Simulation summary

We ran ωB97M-V/SMD//B3LYP-D4 on the aqueous cleavage of the B-O bond of B(OH)2-OSi(OH)3 (a cluster model of borosilicate glass) by H2O2 (keeping its O-O bond) (3 further explicit waters, etchant at 1 mol/L, associative path) (remark: this method missed its lab check) and found that its ΔE_elec of the reactant complex vs. separated reactants is -50.8 kJ/mol, its Eel(TS1) − Eel(separated reactants) for B–O bond formation with H transfer is -11.5 kJ/mol, its ΔEel (separated reactants → INT1 adduct) is -21.3 kJ/mol, its Eel(TS2, H transfer) − Eel(separated reactants) is -6.2 kJ/mol, its electronic energy ΔE of intermediate 2 (adduct) referenced to the free reactants is -13.2 kJ/mol and its ΔE(TS3, B–O cleavage) relative to isolated reactants is -12.4 kJ/mol.
When the reaction Si-H* + Ge2H6 → Si-GeH2(GeH3)* + H2 on H-covered Si0.5Ge0.5(100)-(2×1) in which both atoms of every dimer carry one H each (1.22 nm² cell) is calculated with r2SCAN+rVV10 (remark: one random arrangement of the alloy), the H-H separation at the saddle point (bond formed in the reaction) is 0.81 Å, the dTS(Ge–Si) of the bond formed in the reaction is 3.80 Å, the dTS(Si–H) of the bond cleaved in the reaction is 2.24 Å, the dTS(Ge–H) of the bond cleaved in the reaction is 2.15 Å and the lower bound on the saddle-point imaginary frequency is 362 cm^-1.
We ran r2SCAN+rVV10//rev-vdW-DF2 on the reaction (Cp)* → CHCHCHCHCH* on Si-terminated NiSi2(111) (remark: the same calculation in rev-vdW-DF2 missed its lab check) and found that its forward barrier Ea,fwd, referenced to the adsorbed reactant is 1.63 eV.
We ran transition-state theory on rev-vdW-DF2//r2SCAN+rVV10 on the reaction MoO2(acac)2 → C10H13MoO6* + H* (by C-H scission; MoO2(acac)2 = bis(acetylacetonato)dioxomolybdenum) on bare W(110) (1.48 nm² cell, gas at 10 Pa) (remark: this method missed its lab check on sticking probabilities; other bonds change too; the adsorbed molecule has a nearly broken bond) and found that its log10 of the net rate per site in s⁻¹ at 150 °C, for this reaction in the absence of competing ones is 4.2, its log10 of the net rate per site in s⁻¹ at 250 °C, for this reaction in the absence of competing ones is 4.1, its log10 of the net rate per site in s⁻¹ at 350 °C, for this reaction in the absence of competing ones is 4.1 and its log10 of the net rate per site in s⁻¹ at 450 °C, for this reaction in the absence of competing ones is 4.0.
We ran r2SCAN+rVV10 on carbon occupying one sulfur site in a single layer of 2H-MoS2 in vacuum with both in-plane lattice constants expanded by 2% and found that its charge state with the lowest formation energy at midgap EF is 0.00 e.
We ran harmonic transition-state theory on RPBE//rev-vdW-DF2 on the reaction Ru(MeCp)2* + O* → Ru(MeCp)* + cyclo[C(CH3)(O)CHCHCHCH]* on Ru(0001) (remark: only an estimate, as no saddle converged) and found that its log10 of the forward reaction rate per site in s⁻¹ at unit coverages and 200 °C is 6.9, its log10 of the forward reaction rate per site in s⁻¹ at unit coverages and 300 °C is 8.0, its log10 of the forward reaction rate per site in s⁻¹ at unit coverages and 400 °C is 8.7 and its log10 of the reverse rate constant in s⁻¹ at 300 °C, per site at unit coverages is 4.3.
When silicon diffusing by the vacancy mechanism in TaC (Fm-3m) (on Ta's site, paired with a vacancy of Ta) is calculated with r2SCAN meta-GGA, the Bader charge on Si at the saddle point is 2.13 e, the Si magnetic moment at the saddle point is 0.0 μ_B, the saddle-point relaxation volume is 4.2 Å^3 and the shortest Si-C interatomic distance at the saddle point is 1.86 Å.
When V_O in amorphous In-Ga-Zn-O (In:Ga:Zn = 10:1:1 at. ratio) (177-atom sample no. 3, Fermi level at the conduction band minimum, against ½O2) is calculated with DD-PBE0 (remark: a learned potential made the glass; not checked against measurements; corrected for the glass's own relaxation), the sum of the lowest formation energy and the long-range migration barrier, charge +2 is 2.79 eV.
When TiO2 (rutile) ((111) film strained 25% of the way to the lattice of RhO2, space group C2/m, the ideal rutile cell's axes a ≤ b, single domain at 0 K and fixed strain) is calculated with r2SCAN+rVV10 with PBEsol's Born charges and ε∞ (remark: this method missed its lab check; its symmetry isn't settled; undoped rutile TiO2 comes out much too soft), the lowest principal static dielectric constant is 172, the middle eigenvalue of ε_static is 312 and the largest principal zero-frequency dielectric constant is 406.
We ran DFT-LDA on wurtzite GaN alloyed with Sb at 33.3% of the cation sites (stress-free, one quasi-random Ga32Sb16N48 cell) (remark: the same calculation in HSE06 missed its lab check) and found that its calculated band gap (counting any defect levels) is 0.71 eV.
When an H on metal at an O vacancy holding one H (charge -1; with two electrons trapped on metals) in amorphous InGaZnO4 of low density (5.24 g/cm³) is calculated with LAK on r2SCAN geometries (remark: such values missed their lab check, which had only other elements; a learned potential made the glass; some sites may ionize in a larger cell; some sites include a lasting rearrangement of the glass; most sites are probably less stable than at charge +1), the ²H C_Q magnitude (mean of 24 sites) is 0.071 MHz, the lower end of the range of ²H C_Q magnitudes at 24 sites is 0.042 MHz, the max abs(C_Q) for ²H over 24 sites is 0.098 MHz, the 1σ spread in the magnitude of C_Q(²H) across 24 sites is 0.015 MHz, the size of the quadrupole coupling C_Q of ²H (mean over the 4 sites where it's bonded to 1 Ga) is 0.081 MHz and the size of the quadrupole coupling C_Q of ²H (mean over the 9 sites where it's bonded to 1 Ga and 1 Zn) is 0.073 MHz.
When an O atom (bonded to 4 In; 3.07 Å from the defect) at interstitial H (charge -1; as a hydroxyl; nearest metals In at 2.6 Å, In at 2.7 Å, In at 2.8 Å, In at 2.8 Å and Zn at 3.1 Å) in amorphous mixed oxide of indium, gallium and zinc in the atomic proportions 4:2:3 is calculated with LAK on r2SCAN geometries (remark: such values missed their lab check; a learned potential made the glass; it may ionize in a larger cell; metals trap two of the electrons, and in HSE06 such forms are almost never as stable as charge +1; includes a lasting rearrangement of the glass), the oxygen-17 quadrupolar coupling C_Q is 2.03 MHz.